Simulation summary

PBEsol run on cubic Rb2Te finished: compression modulus = 13 GPa